Calculated properties

When Ca3PbF8 (Cmmm, orthorhombic) ((001) plane strained biaxially by +1.5%) is calculated with PBE, the volume is 15.2 A^3/atom.
We ran PBE+U on Na2MnNiO3 (P212121, orthorhombic) and found that its volume is 13.6 A^3/atom.
We ran PBEsol on Hf5TiN6 (P4/mmm) (+1% uniaxial strain along [100]) and found that its volume is 11.1 A^3/atom.
When Mg3ZnO4 (P4/mmm, tetragonal) is calculated with rigid-ion Morse (force field), the volume is 9.4 A^3/atom.
We ran PBE on inverse Heusler Mn2CoSi and found that its volume is 11.1 A^3/atom.
When MnFeCo3Ni3 (P-4m2, tetragonal) (pressurized to 12 GPa) is calculated with MACE-MPA-0 (machine-learned potential), the volume is 10.7 A^3/atom.
We ran PBEsol on CrZnTe2 (R-3m, rhombohedral) (remark: not the ground state) and found that its volume is 22.3 A^3/atom.
We ran PBE+D3(BJ) on TiWMo2S8 (P3m1, trigonal) and found that its volume is 17.5 A^3/atom.